Within r2SCAN ΔSCF on r2SCAN+rVV10 geometries, a surface Rh atom (bonded to 9 Rh, and to Si of the adsorbate; 0.1 Å above the adsorbate-free surface's top heavy atom) beside reacted SiH3 (split into SiH (on Rh) and 2 × H (on Rh)) on clean (111) surface of rhodium (surface coverage 1.01 nm⁻²) (remark: its lab check passed, but had no case like this; other products may be lower) is found to have a core-level Rh 3d5/2 binding energy (from the Fermi level, calibrated to one measured line) of 306.98 eV, a core-level Rh 3d5/2 binding-energy shift (relative to the substrate's own line) of -0.24 eV, an initial-state part of the Rh 3d5/2 shift (relative to the substrate's own line) of -0.44 eV and a final-state (screening) part of the Rh 3d5/2 shift (relative to the substrate's own line) of 0.20 eV.